DFT results

Compound	Space group	Case	Method	Specific surface energy [J/m^2]
NaTmS2(0001)	No. 166	a half layer of Na termination above S	r²SCAN	0.60